DFT results

Calculations on SrCa3Zn6Ga2 (R3m) with PET-OMat-S (machine-learned potential) yield a bulk modulus of 31 GPa.